Computed values

## surface obtained from bare a-Al₂O₃ by exchanging 7.2 O per nm² for 2 Cl apiece, 1.11 nm² supercell
HSE06//r²SCAN+rVV10 results
remark: a rebuilt layer, which a real surface needn't reach; one patch of a glass that a learned potential made
change in vacuum level on surface modification, aligned to the potential in the slab interior: 1.87 eV

## amorphous InGaZnO4 (cooled at 270 K/ps), O atom (bonded to 2 Ga and 1 Zn at 1.83 to 1.96 Å), defect-free, quenched sample 3
LAK on r²SCAN geometries results
remark: such values missed their lab check; a learned potential made the glass
¹⁷O quadrupole coupling C_Q (eQV_zz/h): 4.71 MHz

## TiSi in Pnma, No. 62, Ti-rich by 0.2 at.%
r²SCAN + transition-state theory with r²SCAN vibrations results
remark: this method missed its lab check on diffusion in compounds; leaves out a mechanism that could be faster; a lower path may exist
Ea(Df.u., ∥ a, 300 °C) for net transport of whole formula units, non-tracer: 3.60 eV
log10[Df.u. (cm² s⁻¹)] for net mass transport, not tracer diffusion, at 100 °C, ∥ a: -50.7
log10[Df.u. (cm² s⁻¹)] for net mass transport, not tracer diffusion, at 300 °C, ∥ a: -33.6
log10[Df.u. (cm² s⁻¹)] for net mass transport, not tracer diffusion, at 400 °C, ∥ a: -28.9
a-axis Arrhenius prefactor of the formula-unit diffusivity for net mass transport, non-tracer: 0.01 cm²/s
activation volume ΔV* of the net-transport diffusion coefficient of complete formula units along a (not a tracer coefficient): 0.99 atomic volumes

## freestanding (010)-oriented monoclinic ZrO₂ (P21/c) thin film with a thickness of 6 cation layers, clean surface
HSE06 on r²SCAN+rVV10 geometries results
remark: this method missed its lab check; the k-mesh can miss a band edge
bulk-referenced ionization potential (average of the two surfaces): 8.83 eV

## interstitial Cl in amorphous In-Ga-Zn oxide (In:Ga:Zn = 5:1:6), Fermi level at the conduction band minimum, against ½Cl2
DD-PBE0 results
remark: a learned potential made the glass; not checked against measurements
formation energy spread (1σ) over sites at charge -1: 0.39 eV

## Si₂N₂O in Cmc2₁, No. 36, Zn dopant on a Si site, N↑ − N↓ equivalent to 1 μB at q = -1 and 0 μB at q = -2
HISS results
remark: such values missed their lab check
structural relaxation energy of the q = -1 state from the atomic positions of the q = -2 state: 1.04 eV
Huang-Rhys parameter for charge state -1, from the relaxed geometry of charge state -2: 17
effective phonon energy ħΩ in charge state -1, along the -1/-2 configuration coordinate: 52 meV
structural relaxation energy of the q = -2 state from the atomic positions of the q = -1 state: 1.16 eV
Huang-Rhys parameter for charge state -2, from the relaxed geometry of charge state -1: 17
effective phonon energy ħΩ in charge state -2, along the -1/-2 configuration coordinate: 59 meV

## amorphous 5:1:3 indium-gallium-zinc oxide, O atom (bonded to 4 In; 3.03 Å from the defect) at interstitial H (charge -1; as a hydroxyl; nearest metals Ga at 2.4 Å, Ga at 2.6 Å, Zn at 2.6 Å, In at 2.7 Å and In at 2.8 Å)
r²SCAN results
remark: such values missed their lab check; a learned potential made the glass; it may ionize in a larger cell; metals trap two of the electrons, and in HSE06 such forms are almost never as stable as charge +1; includes a lasting rearrangement of the glass; the sign means little, as η is near 1
¹⁷O quadrupole coupling C_Q (eQV_zz/h): 1.46 MHz
ηQ: 0.97

## Rh on W's site in free-standing monolayer 2H-WSe2
rev-vdW-DF2 results
remark: not checked against measurements
formation energy in the neutral charge state with chemical potentials from fcc Rh and bcc W: 2.78 eV

## solution-phase exchange [TaF(OH)₅]⁻ + HF ⇄ [TaF₂(OH)₄]⁻ + H₂O (solvent: water)
LC-ωPBE-D3(BJ)/SMD//B3LYP-D4 with no outer waters results
remark: not checked against measurements, and ωB97M-V/SMD's mean absolute error on binding constants is 8.1 log units
log K value for the reaction at 25 °C: 10.9

## fragmentation of an isolated RuH(PF₃) molecule into RuH⁻ and PF₃ upon electron attachment
PBE0-D3(BJ)//ωB97X-D3(BJ) results
remark: not checked against measurements
thermochemical reaction threshold ΔE(0 K): 1.44 eV

## bare Ru(0001) slab, reaction Ru(tmm)(CO)3 → C7H5O3Ru* + H* (by C-H scission; Ru(tmm)(CO)3 = tricarbonyl(trimethylenemethane)ruthenium) at a full inhibitor layer of 2,2,6,6-tetramethyl-3,5-heptanedione (enol) (bound by Hthd → C11H19O2* + ½ H2; 1.9 per nm²), surface cell area 1.57 nm²
r²SCAN+rVV10 results
remark: not checked against measurements; the inhibitors move aside, over an unknown barrier
energy of the adsorbed products relative to the separated reactants: 1.02 eV

## H-covered Si(110) surface, apart from the reacting sites, reaction SiH4(g) → SiH3* + H* (dissociative adsorption) at two top atoms that surface each other across a trough (bare Si and bare Si), 1.25 nm² supercell
r²SCAN+rVV10 results
zero-point vibrational contribution to the activation energy out of the adsorbed precursor state: -0.05 eV
ZPE correction to the transition state energy, referenced to the separated reactants: -0.03 eV
ZPE(adsorbed state before reaction) − ZPE(separated reactants): 0.02 eV
zero-point vibrational energy (ZPVE) correction to the reaction energy of the product relative to the separated reactants: 0.06 eV

## clean 2×1 Ge(001) with all top-layer sites occupied by silicon, reaction Si2H6(g) → SiH3* + SiH3* (dissociative adsorption; the two halves go to the two atoms of one dimer) at whichever two nearby dimer atoms give the lowest path (bare Si and bare Si), 2.56 nm² supercell
RPBE//r²SCAN+rVV10 results
remark: not checked against measurements
binding energy before reaction (negative if bound): 0.19 eV
reaction energy ΔE, separated reactants → product: -1.75 eV

## ZrO₂ with the monoclinic P21/c structure and dual cation substitution by Al (12.5%) and Mo (6.25%), unstressed, disorder represented by a single Zr₂₆Al₄Mo₂O₆₄ quasirandom cell
r²SCAN+rVV10 results
remark: the monoclinic phase is strongly distorted
effective coordination number (ECN) of Al: 4.9
mean bond distance of Al to its bonded neighbours: 1.893 angstrom
effective coordination number (ECN) of Zr: 6.4
mean bond distance of Zr to its bonded neighbours: 2.124 angstrom
effective coordination number (ECN) of Mo: 4.9
mean bond distance of Mo to its bonded neighbours: 1.886 angstrom

## gaseous Mo(OMe)4⁻, anion of: tetramethoxomolybdenum
ωB97M-V//ωB97X-D3(BJ) results
remark: a ground state's spin is unsure
2S+1 (ground state): 4

## amorphous SiO₂ with 4.1 OH/nm², band of the rock of CH3 bonded to O (4 modes per cell) at the reacting site after the step O-H* + SiPh(OMe)3 → O-SiPh(OMe)2* + MeOH, 1.5 nm² surface cell
PBEsol results
remark: not checked against measurements; one small patch, and a learned potential made the glass; the product may have lower forms; rough, from few k-points
IR intensity per cell summed over both in-plane directions: 96 km/mol

## pristine (100) surface of TiN, reaction MoO2Cl2 → MoO2Cl2* (between the inhibitors) at a full inhibitor layer of pivalic acid (bound by tBuCOOH → C5H9O2* + ½ H2; 3.9 per nm²), less one molecule per cell,, surface cell area 1.78 nm², p = 10 Pa
transition-state theory on r²SCAN+rVV10 results
remark: not checked against measurements; from a constrained structure, not a true saddle; the top may be a constrained point on the way into the layer; with estimated vibrations
decadic logarithm of the reverse reaction rate constant, k in s⁻¹, at 400 °C: -5.4
log10 of the reaction probability per surface collision at 400 °C: -2.0

## CCC_ads on iridium (211)
RPBE//rev-vdW-DF2 results
remark: the same calculation in rev-vdW-DF2 missed its lab check
E_form using CH₄ gas and H₂ gas as references: 5.48 eV

## α-PbO₂-structured TiO₂ with 1 Sr_Ti and 2 Ta_Ti substitutions in 8 formula units, space group C2, fully optimized lattice, most stable atomic arrangement found
r²SCAN+rVV10 results
remark: not checked against measurements; the α-PbO2-type cell is partly reconstructed; the α-PbO2-type cell's phonons weren't tested
average Ta–ligand bond length: 2.030 angstrom
ECN of Ta: 6.5
average Ti–ligand bond length: 1.943 angstrom
ECN of Ti: 5.5
average Sr–ligand bond length: 2.445 angstrom
ECN of Sr: 7.4

## HCO(a) → CO(a) + H(a) on the Si-terminated (112) face of the tetragonal polymorph of WSi₂
harmonic transition-state theory on rev-vdW-DF2 results
remark: this method missed its lab check on barriers
200 °C forward rate constant, log10(k/s⁻¹): 3.2
300 °C forward rate constant, log10(k/s⁻¹): 5.2
400 °C forward rate constant, log10(k/s⁻¹): 6.7
log10(k_rev/s⁻¹) at 300 °C, per site at unit coverages: 4.3

## zinc-blende SiC, F interstitial, charge -1, defect conc. 1E20 cm-3, w/o free-carrier scattering
HSE06 (partly with r²SCAN force constants) + T-matrix and Boltzmann transport results
remark: the same calculation in r2SCAN missed its lab check on dopants that give free carriers; the defect's scattering is probably a little low
mean phonon relaxation rate due to defect scattering at 2 THz: 0.13 ns⁻¹
mean phonon relaxation rate due to defect scattering at 3 THz: 0.72 ns⁻¹
mean phonon relaxation rate due to defect scattering at 4 THz: 2.5 ns⁻¹
mean phonon relaxation rate due to defect scattering at 6 THz: 15 ns⁻¹
mean phonon relaxation rate due to defect scattering at 8 THz: 65 ns⁻¹
mean phonon relaxation rate due to defect scattering at 12 THz: 99 ns⁻¹

## freestanding (001)-oriented Hf₀.₅Zr₀.₅O₂ thin film 6 cation layers thick, cut from the ferroelectric orthorhombic Pca2_1 phase, polar axis ∥ c, alternating Hf/Zr planes, 2 HCl added per face per 26 Å², +/− faces from as-cut P
r²SCAN on r²SCAN+rVV10 geometries results
remark: not checked against measurements; the film left that phase as it relaxed, and what it became depends on the search; rough, as the bare film leaves this phase
ΔE_ads per HCl vs. the bare slab (exothermic if negative): -1.445 eV

## monoclinic HfO₂ in P2₁/c, No. 14, native O interstitial, charge -1, spin 1/2, about C1 symmetry, nucleus: Hf with 8 O at 2.06 to 2.31 Å, 2.1 Å from the atom with the most spin
r²SCAN on HSE06 geometries results
remark: this charge is never the stable one
net spin within the atom's Voronoi cell: -0.014 electrons

## the gas-phase abstraction WOCl4 + CH3 → WOCl3 + CH3Cl
transition-state theory with Eckart tunneling on PBE0-D3(BJ)//ωB97X-D3(BJ) results
remark: not checked against measurements; strong spin-orbit coupling is left out
log10 k at 100 °C (high-pressure limit, k in cm³ molecule⁻¹ s⁻¹): -12.2
log10 k at 200 °C (high-pressure limit, k in cm³ molecule⁻¹ s⁻¹): -12.2
log10 k at 300 °C (high-pressure limit, k in cm³ molecule⁻¹ s⁻¹): -12.2
log10 k at 400 °C (high-pressure limit, k in cm³ molecule⁻¹ s⁻¹): -12.1